DFT results

warwickite-type BGaMgO4, at 600 K / r2SCAN / median mean free path of heat-carrying phonons 14 nm / median v_g (heat carriers) 3.8 km s⁻¹ / τ_median of heat-conducting phonons 2.9 ps
kotulskite (PdTe), at 300 K / r2SCAN / median mean free path of heat-carrying phonons 5.4 nm / median v_g (heat carriers) 1.6 km s⁻¹ / τ_median of heat-conducting phonons 2.6 ps
scheelite-type CaO4W, at 300 K / r2SCAN / median mean free path of heat-carrying phonons 11 nm / median v_g (heat carriers) 2.3 km s⁻¹ / τ_median of heat-conducting phonons 4.7 ps
SC16 AsGa, at 300 K / r2SCAN / median mean free path of heat-carrying phonons 180 nm / median v_g (heat carriers) 2.6 km s⁻¹ / τ_median of heat-conducting phonons 69 ps
wurtz-stannite Cu2FeS4Si, at 600 K / r2SCAN / median mean free path of heat-carrying phonons 67 nm / median v_g (heat carriers) 2.7 km s⁻¹ / τ_median of heat-conducting phonons 20 ps
spinel Cu2GeO4 in I41/amd, no. 141, at 600 K / r2SCAN / median mean free path of heat-carrying phonons 28 nm / median v_g (heat carriers) 3.2 km s⁻¹ / τ_median of heat-conducting phonons 8.0 ps
MgSb2Te4 in R-3m, no. 166, at 300 K / r²SCAN+rVV10 / median mean free path of heat-carrying phonons 14 nm / median v_g (heat carriers) 1.5 km s⁻¹ / τ_median of heat-conducting phonons 9.6 ps
SrP2O6 in P21/c, at 300 K / r2SCAN / median mean free path of heat-carrying phonons 6.3 nm / median v_g (heat carriers) 2.2 km s⁻¹ / τ_median of heat-conducting phonons 3.0 ps
HoO6SbSr2 in P21/c, no. 14, at 600 K / r2SCAN / median mean free path of heat-carrying phonons 14 nm / median v_g (heat carriers) 2.9 km s⁻¹ / τ_median of heat-conducting phonons 4.5 ps
AuCoO2 in R-3m, no. 166, at 300 K / r²SCAN+U / median mean free path of heat-carrying phonons 100 nm / median v_g (heat carriers) 3.8 km s⁻¹ / τ_median of heat-conducting phonons 22 ps
beta-TeI in C2/m, at 300 K / r²SCAN+rVV10 / median mean free path of heat-carrying phonons 6.9 nm / median v_g (heat carriers) 1.2 km s⁻¹ / τ_median of heat-conducting phonons 6.9 ps
AlAs3Ca3 in Pnma, no. 62, at 600 K / r2SCAN / median mean free path of heat-carrying phonons 7.6 nm / median v_g (heat carriers) 2.4 km s⁻¹ / τ_median of heat-conducting phonons 3.1 ps
LiSr4Si4N8F in P4nc, at 300 K / r2SCAN / median mean free path of heat-carrying phonons 67 nm / median v_g (heat carriers) 3.8 km s⁻¹ / τ_median of heat-conducting phonons 13 ps
F4FrLa in Pnma, no. 62, at 300 K / r2SCAN / median mean free path of heat-carrying phonons 11 nm / median v_g (heat carriers) 1.6 km s⁻¹ / τ_median of heat-conducting phonons 7.4 ps
Te3Y2 in C2/m, no. 12, at 300 K / r²SCAN+rVV10 / median mean free path of heat-carrying phonons 52 nm / median v_g (heat carriers) 1.7 km s⁻¹ / τ_median of heat-conducting phonons 24 ps
CuIn5Se4S4 in P-42m, at 300 K / r²SCAN+rVV10 / median mean free path of heat-carrying phonons 54 nm / median v_g (heat carriers) 1.7 km s⁻¹ / τ_median of heat-conducting phonons 29 ps